{"formula": "tetragonal In₂ZnTe₄", "sg": "P-42m, No. 111", "xc": "r²SCAN+rVV10 and r²SCAN", "remark": "signs depend on the cell's orientation", "piezoelectric strain coefficient (d14) [pC/N]": 5.7, "piezoelectric strain coefficient (d36) [pC/N]": 7.0}
{"formula": "orthorhombic Cu₂SrGeSe₄", "sg": "Ama2, No. 40", "xc": "r2SCAN meta-GGA", "remark": "signs depend on the cell's orientation", "piezoelectric strain coefficient (d15) [pC/N]": 2.5, "piezoelectric strain coefficient (d24) [pC/N]": -1.6, "piezoelectric strain coefficient (d31) [pC/N]": 4.5, "piezoelectric strain coefficient (d32) [pC/N]": -5.5, "piezoelectric strain coefficient (d33) [pC/N]": -0.8}